Computed values

Q: What does PET-MAD-S 1.6 (machine-learned potential) give for hexagonal ordered Sn$_{0.5}$Ge$_{0.5}$ [P6$_{3}$mc]?
A: The average volume per atom is 29 Å^3/atom.